Simulation summary

## Ta(110) (clean surface), ordered monolayer of the phosphonic acid C11H23O3P (R-PO(OH)2 → RPO3H* + ½ H2, R = undec-10-enyl), 3.72 molecules per nm², 2 per cell
rev-vdW-DF2 results
number of gauche bonds in the tails: 0 per cell
mean number of bonds to the surface: 3 per molecule
mean bond length from the molecule's O to the surface's Ta: 2.24 Å